Task: estimate the GGA-PBE result for a neutral silicon vacancy (VSi) in GeSi2O6 (C2) (36 atoms/cell).
Answer: net magnetic moment of the simulation cell (spin only) 4 μ_B